First-principles data

[DFT (r2SCAN)] N5Sc4Zr (space group I4/m): shear modulus = 173 GPa, Young's modulus E = 414 GPa
[DFT (r2SCAN)] Nb3Sb (space group Pm-3n): mass density = 9.02 g/cm^3, energy relative to competing phases = -140 meV per atom, cohesive energy Ec = 5.80 eV/atom, electronic density of states at the Fermi level N(EF) = 0.33 per eV per atom [measured: density = 9.126 g/cm³ (β-W)]
[DFT (r2SCAN)] (11-1) HfOZr2 surface (space group C2/c): surface energy per unit area = 2.05 J m⁻²
[DFT (r2SCAN)] Heusler Ni2ScSn (space group Fm-3m): magnetic moment = 0.00 μB/atom
[G0W0@r²SCAN] AlBMgO4 (space group Pnma): smallest direct bandgap in single-shot GW (G₀W₀) with spin–orbit effects = 10.14 eV, calculated Eg,dir − Eg (G0W0+SOC) = 0.06 eV
[r²SCAN+rVV10] (01-15) ordered Sn0.125Ge0.875Te surface (space group R3m): surface energy per unit area = 0.37 J m⁻²
[DFT (r2SCAN)] AsS4Sc5 (space group Immm): calculated band gap = 0.00 eV
[r²SCAN+rVV10] β-NaFeO2-type GeN2Zn: static dielectric constant used in the polaron calculation = 9.9, ⟨ħω_LO⟩ = 85 meV
[DFT (PBEsol)] (311) Pt6SbZn surface (space group Fm-3m): surface energy per unit area = 1.78 J m⁻²
[DFT (r2SCAN)] MnO32Zr15 (space group P1): mass density = 5.99 g/cm^3, energy relative to competing phases = 44 meV per atom, cohesive energy Ec = 7.33 eV/atom
[DFT (PBEsol)] (21-30) CuIn3Zr5 surface (space group P-62m): surface energy per unit area = 1.76 J m⁻²
[r²SCAN+rVV10] Ba3In2O6 (space group I4/mmm): mean linear thermal expansion coefficient at room temperature within the full quasi-harmonic approximation (r2SCAN) = 12.7 ppm/°C, r²SCAN fraction of the positive part of CTE(300 K) compensated by modes with γi < 0 = 0.00 %
[RPBE] (100) B2 MgSc surface: ΔE_ads(OH) at the RPBE level = -2.16 eV
[DFT (r2SCAN)] (110) Ag3LiO2 surface (space group Ibam) (remark: from the mean of two faces 0.5 eV apart): electron affinity Eea calculated with a semilocal XC functional = 4.02 eV, semilocal IP = 5.06 eV
[DFT (r2SCAN)] (111) Sn5Sr3 surface (space group Cmcm): workfunction = 2.93 eV
[DFT (r2SCAN)] CuGa2LiSe4 (space group I-4): lowest antisite pair formation energy = -0.03 eV
[DFT (r2SCAN)] In12O28V3W (space group Imm2) (remark: the magnetic order is undecided): highest magnetic moment on any atom = 0.47 μ_B, magnetization = 0.02 T, lowest energy among non-FM spin configurations, referenced to FM = 0.0 meV per magnetic atom
[DFT (r2SCAN)] (010) AlCu4Sc surface (space group Cmmm): surface energy per unit area = 1.60 J m⁻²
[HSE06 with spin-orbit coupling where it matters, at 300 K] ordered In0.5Ga1.5O3 (space group Cm): m*_DOS,e (HSE06) = 0.27 m_e
[r²SCAN+rVV10] ordered In0.75Ga0.25Sb (space group I-42m): magnetic moment = 0.00 μB/atom
[DFT (r2SCAN)] Pd4Cu5Sb (space group P-1): atomic volume = 13.9 A^3/atom
[DFT (r2SCAN)] B2Bi4O9 (space group P2_1/c): formation enthalpy = -1.76 eV/atom
[DFT (r2SCAN)] Hf6Pt7Al16 (space group Fm-3m), (100) surface: surface energy per unit area = 1.98 J m⁻²
[a hydrogen-like model (on r²SCAN+rVV10's band mass)] 1T-TiS2 (space group P-3m1), interstitial Al (remark: a hydrogen-like estimate): donor ionisation energy (EC − ED) = 0.00 eV, deepest defect level measured from the nearest band edge = 0.02 eV
[DFT-LDA] (010) GaOZr3 surface (space group Cmcm): workfunction = 3.77 eV
[r²SCANh] PbBe15Te8S8 (space group C2): calculated band gap = 1.99 eV
[DFT (r2SCAN)] AlB4Cr2V (space group Pmmm): highest magnetic moment on any atom = 1.20 μ_B, magnetization = 0.00 T, unsigned degree of spin polarisation at EF = 0.00 %, lowest energy among non-FM spin configurations, referenced to FM = -28 meV per magnetic atom
[DFT (r2SCAN)] Ta3C2 (space group Immm): mass density = 14.64 g/cm^3, energy relative to competing phases = 54 meV per atom, cohesive energy Ec = 8.48 eV/atom, electronic density of states at the Fermi level N(EF) = 0.34 per eV per atom
[r²SCAN+rVV10] (110) InIrO4 surface (space group P2/c): surface energy per unit area = 1.28 J m⁻²
[r²SCAN+rVV10] O2PbY2 (space group I4/mmm): elongation of the Wulff shape = 1, degree of flatness of the equilibrium particle shape = 1.05, Wulff area fraction of the main facet family = 70 %, surface energy weighted by Wulff facet area fractions = 0.985 J m⁻², E_form (5 nm NP) = -2.671 eV/atom, Wadell sphericity of the Wulff polyhedron = 0.89
[DFT (r2SCAN)] AsRh2Sn (space group Pmn2_1): formation enthalpy = -0.53 eV/atom
[r²SCAN+rVV10] Ba3O6W (space group Fm-3m): formation enthalpy = -2.89 eV/atom